Crystal, System, Functional, Remark, Broken back-bond count per simulation cell
"hydroxylated MgO(111), with 13.1 bridging OH per nm², after replacing 13.1 OH per nm² by Br", 0.92 nm² cell, r2SCAN+rVV10, "a rebuilt layer, which a real surface needn't reach", 12
"initially bare GaN(10-10), after replacing 4.1 N per nm² by 3 Br each", 0.99 nm² cell, r2SCAN+rVV10, "a rebuilt layer, which a real surface needn't reach", 2
"initially bare Au(100), after adsorbing 3.0 Cl per nm²", 1.34 nm² cell, r2SCAN+rVV10, -, 0
"initially bare monoclinic HfO2(-111), after adsorbing 3.1 HCl per nm²", 1.31 nm² cell, r2SCAN+rVV10, "a rebuilt layer, which a real surface needn't reach", 2
"initially bare rutile GeO2(110), after replacing 2.8 O per nm² by 2 Br each", 1.07 nm² cell, r2SCAN+rVV10, sensitive to the slab's thickness, 0
"H-covered Ru(10-10) at a coverage of 17.4 H atoms/nm², starting from the clean surface", "periodic surface cell, 0.92 nm² in area", r2SCAN+rVV10, r2SCAN+rVV10's magnetism here may be an artefact, 0
"initially bare W(110), after adsorbing 1.2 N per nm²", 0.85 nm² cell, r2SCAN+rVV10, -, 0
"O-covered Pd(111) at a coverage of 5.1 O atoms/nm², starting from the clean surface", "periodic surface cell, 0.79 nm² in area", r2SCAN+rVV10, "a rebuilt layer, which a real surface needn't reach; its electronic state is in doubt; r2SCAN+rVV10's magnetism here may be an artefact", 3
"diamond(111), with one H on each top C atom, after replacing 18.3 H per nm² by F", "periodic surface cell, 0.88 nm² in area", r2SCAN+rVV10, -, 0